Calculated properties

- wurtzite magnesium selenide (P6_3mc): PW91 (remark: doubtful: it includes the strain energy of another functional's geometry) energy relative to the rock-salt phase -20.62 meV per atom
- lithium iodide (P6_3/mmc): SCAN energy relative to the rock-salt phase 2.08 meV per atom
- lead sulphide (P6_3/mmc): PET-OMAD-S (machine-learned potential) energy relative to the rock-salt phase 53.97 meV per atom
- NaCl-type silver(I) chloride, starting from the P21/m structure: GFN1-xTB (tight binding) energy relative to the rock-salt phase 0.02 meV per atom